First-principles data

Lu₂OSeF₂ in R3̄m, No. 166, (112̄0) plane strained biaxially by -1% by r²SCAN => elastic strain energy 1.972 meV/atom, mean biaxial stress (tension positive) -2.196 GPa
silicon(IV) oxide in P6₃22, No. 182, under uniaxial strain of +2.4% in the [0001] direction by PET-OMAD-S (machine-learned potential) => elastic strain energy 5.911 meV/atom, σ (uniaxial, tension positive) 5.011 GPa
AlB₄N₄P in R3m, No. 160, +1.2% [112̄0]/[11̄00] shear strain by PET-OMat-S (machine-learned potential) => elastic strain energy 0.487 meV/atom, shear component of the stress tensor 1.732 GPa
CaSrSb₄ in P1̄, No. 2, (001) plane strained biaxially by +1% by PET-OMat-S (machine-learned potential) => elastic strain energy 1.329 meV/atom, mean biaxial stress (tension positive) 0.683 GPa
cubic perovskite cesium calcium tribromide in Pm3̄m, No. 221, uniaxial ε_[001] = +1%, ε⊥ = 0 by AM05 => elastic strain energy 0.434 meV/atom, σ (uniaxial, tension positive) 0.402 GPa
CdI2-type hafnium(IV) selenide, +3.6% [11̄00]/[112̄0] shear strain by r2SCAN+D3(BJ) => elastic strain energy 5.238 meV/atom, shear component of the stress tensor 1.857 GPa
Ruddlesden-Popper ZrBa₂O₄, -4.5% (001) biaxial strain, out-of-plane dimension fixed by rigid-ion Morse (force field) => elastic strain energy 83.11 meV/atom, mean biaxial stress (tension positive) -20.04 GPa
ZnCu₂SiSe₂Te₂ in Fmm2, No. 42, uniaxial ε_[001] = +2%, ε⊥ = 0 by PBEsol => elastic strain energy 2.503 meV/atom, σ (uniaxial, tension positive) 1.704 GPa
In4PSb3 in R3m, -4.5% biaxial strain in the (0001) plane, other dimensions held by PET-OMAD-S (machine-learned potential) => elastic strain energy 47.37 meV/atom, mean biaxial stress (tension positive) -5.771 GPa
TaNaOCl₄ in C2, No. 5, -2.4% (100) biaxial strain, out-of-plane dimension fixed by LDA => elastic strain energy 16.05 meV/atom, mean biaxial stress (tension positive) -5.260 GPa
Rb₄SSe in P4/mmm, No. 123, (001) plane strained biaxially by -1% by PBEsol => elastic strain energy 0.855 meV/atom, mean biaxial stress (tension positive) -0.325 GPa
SnCu₃ in P6₃/mmc, No. 194, (112̄0) plane strained biaxially by -1.5% by r2SCAN+rVV10 (remark: doubtful) => elastic strain energy 3.110 meV/atom
In4GaAs3Sb2 in R3m, +0.5% biaxial strain in the (11-20) plane by optB88-vdW => elastic strain energy 0.387 meV/atom, mean biaxial stress (tension positive) 0.395 GPa
Rb2LiIrBr6 in P-3m1, +1.2% biaxial strain in the (11-20) plane by PBEsol => elastic strain energy 0.635 meV/atom, mean biaxial stress (tension positive) 0.279 GPa
MgZnO2 in Cmmm, +0.5% biaxial strain in the (001) plane by PBEsol+D3(BJ)+U => elastic strain energy 0.140 meV/atom, mean biaxial stress (tension positive) 0.645 GPa
ZnCdMg₂O₄ in I4̄2m, No. 121, (001) plane strained biaxially by +1.6% by PBEsol => elastic strain energy 1.450 meV/atom, mean biaxial stress (tension positive) 1.101 GPa
Cs2MoOF5 in I4mm, -2.4% biaxial strain in the (001) plane by PET-OMat-S+D3(BJ) (machine-learned potential) => elastic strain energy 1.591 meV/atom, mean biaxial stress (tension positive) -0.501 GPa
GaB3Sb2As2 in Cm, +2% uniaxial strain along [010], other dimensions held by PBEsol => elastic strain energy 2.980 meV/atom, σ (uniaxial, tension positive) 2.322 GPa
orthorhombic perovskite potassium metaniobate, (010) plane strained biaxially by -0.8% by PET-OMat-S+D3(BJ) (machine-learned potential) => elastic strain energy 1.654 meV/atom, mean biaxial stress (tension positive) -2.520 GPa
ZnCdSeTe in R3m, No. 160, (101̄0) plane strained biaxially by +1.6% by PET-OMAD-S (machine-learned potential) => elastic strain energy 3.491 meV/atom, mean biaxial stress (tension positive) 1.252 GPa
ZrSn2S3Se3 in P3m1, +0.5% biaxial strain in the (0001) plane by r2SCAN+D3(BJ)-ATM => elastic strain energy 0.570 meV/atom, mean biaxial stress (tension positive) 0.730 GPa
2H-stannic sulfide in P3̄m1, No. 164, (101̄0) plane strained biaxially by -0.8% by CHGNet 0.3.0+D3(BJ) (machine-learned potential) => elastic strain energy 0.485 meV/atom, mean biaxial stress (tension positive) -0.405 GPa
In₄P₃As in P3m1, No. 156, under uniaxial strain of +1.6% in the [0001] direction by PET-MAD-S 1.6 (machine-learned potential) => elastic strain energy 2.195 meV/atom, σ (uniaxial, tension positive) 1.697 GPa
gamma′-Ni3Al in Pm-3m, +1.6% biaxial strain in the (001) plane, other dimensions held by MACE-MPA-0 (machine-learned potential) => elastic strain energy 5.792 meV/atom, mean biaxial stress (tension positive) 4.986 GPa
Ga₂InP₃ in I4̄m2, No. 119, +2.4% (001) biaxial strain, out-of-plane dimension fixed by PBEsol+D3 => elastic strain energy 13.34 meV/atom, mean biaxial stress (tension positive) 3.931 GPa
anatase hafnium(IV) oxide, under uniaxial strain of +1% in the [001] direction by PBEsol => elastic strain energy 0.539 meV/atom, σ (uniaxial, tension positive) 1.400 GPa
Mg₆SSe₂Te₃ in Pm, No. 6, +2.4% (100) biaxial strain, out-of-plane dimension fixed by PET-OMAD-S (machine-learned potential) => elastic strain energy 9.087 meV/atom, mean biaxial stress (tension positive) 2.014 GPa
silver aluminium diselenide in P3m1, No. 156, under uniaxial strain of +1.5% in the [11̄00] direction by r²SCAN => elastic strain energy 1.113 meV/atom, σ (uniaxial, tension positive) 1.137 GPa
Ca₂NI in P6₃/mmc, No. 194, (101̄0) plane strained biaxially by +2% by LDA => elastic strain energy 6.447 meV/atom, mean biaxial stress (tension positive) 2.322 GPa
chalcopyrite magnesium silicon arsenide, +5.4% [001]/[100] shear strain by PBEsol => elastic strain energy 8.735 meV/atom, shear component of the stress tensor 2.226 GPa
PbAt₂ in P6₃mc, No. 186, under uniaxial strain of +1.2% in the [112̄0] direction by r2SCAN+rVV10 => elastic strain energy 0.381 meV/atom, σ (uniaxial, tension positive) 0.228 GPa
WZnN₂ in P6₃/mmc, No. 194, (101̄0) plane strained biaxially by -2.25% by SevenNet-l3i5 (machine-learned potential) => elastic strain energy 7.151 meV/atom, mean biaxial stress (tension positive) -11.44 GPa